r2SCAN gives near-interface O vacancy in Al2O3/Al0.25Ga0.75N(0001) (interface 2, Al0.25Ga0.75N (000-1) (N face)/amorphous Al2O3, d = 4.7 Å into the Al2O3, site bonded to 3 Al atoms) (remark: one site in one model; shallow levels aren't counted; a lower structure may be missing) an energetically favoured charge state with E_F at the top of the Al0.25Ga0.75N valence band of 2 e and a thermodynamically stable charge state at E_F = E_CBM in Al0.25Ga0.75N of 0.00 e.
HSE06 predicts that an N dangling bond (backed by two Si and one Al) near the interface of Si3N4 on the polar faces of Al0.25Ga0.75N (1.1 Å into the amorphous Si3N4 from interface 1, the metal face, (0001), of Al0.25Ga0.75N against Si3N4) (remark: one site in one model; shallow levels aren't counted; the carrier is trapped on other atoms nearby) has an energetically favoured charge state with E_F at the top of the Al0.25Ga0.75N valence band of 0.00 e and a thermodynamically stable charge state at E_F = E_CBM in Al0.25Ga0.75N of -1 e.